Simulation summary

Formula; Space group; System; Method; Remark; Result; observed
FeCo2Ga; Fm-3m; -0.75% uniaxial strain along [111]; DFT-LDA; -; "DOS within ~0.2 eV of EF 0.365 states/eV per atom; average vF 4.945 10⁵ m/s; spin polarization around the Fermi energy 25.50 %; maximum local spin moment 2.653 Bohr magnetons"; -
tetragonal WO3; #129; +3% shear strain between [001] and [110]; HSE; -; calculated bandgap 1.76 eV; unstrained WO3 (phase not stated): band gap 2.6 eV (direct)
AlTiB4; #191; 1 + 1 superlattice; rSCAN; -; formation energy from the elements -0.53 eV atom⁻¹; -
Au5Sr; #216; -; r²SCAN; without LO-TO splitting; highest phonon wavenumber at q = 0 (without LO–TO splitting) 198 cm-1; -
AgAl4Si; I41/amd; -; WC; -; DOS within ~0.4 eV of EF 0.319 states/eV per atom; -
Mo3WTa; #107; -; EAM (force field); -; min. optical phonon freq. at Γ (imag. as negative) 98.37 cm-1; -
AlCd3ScO6; #160; on the lattice of ScZn3AlO6; DD-r2SCANH; -; calculated lowest direct band-gap energy E_dir 3.410 eV; -
PbGeSnSSe2; Amm2; -; SevenNet-0 (machine-learned potential); doubtful: the cell and its end members may not have kept one structure; mixing enthalpy with respect to I4mm Pb2SnSSe2 and I4mm Ge2SnSSe2 9.438 meV atom⁻¹; -
GaBNAs; P-6m2; -; DFT-LDA; -; calculated bandgap 0.27 eV; -
Cd2RbBO3BrCl; #146; -; AM05; -; "reciprocal of the direction-averaged inverse hole effective mass 2.124 m0; G_VRH 8.73 GPa; aggregate Young's modulus Y (VRH) 23.25 GPa; highest Γ-point phonon frequency of the simulation cell 1237 cm-1; isotropic Poisson ratio (VRH) 0.332; polycrystalline longitudinal sound velocity 3.222 km s⁻¹"; -
La2NbAsO8; I-4m2; +2% biaxial strain in the (100) plane; LAK; -; calculated bandgap 4.82 eV; -
ZrCu2Cl6; #148; -; rVV10; -; formation energy from the elements -1.37 eV atom⁻¹; -
Al3P2Sb; #156; -1.6% uniaxial strain along [11-20]; mBEEF; -; volume 22.9 Å³/atom; -
In8P7As; P3m1; -; rMS-RPBEl; -; calculated bandgap 0.66 eV; -
Al2GaInP4; #8; -1.5% biaxial strain in the (001) plane; MS1; -; volume 21.4 Å³/atom; -
MgCdS2; I-42d; -; PET-OMAD-S (machine-learned potential); -; bulk elastic modulus 58 GPa; -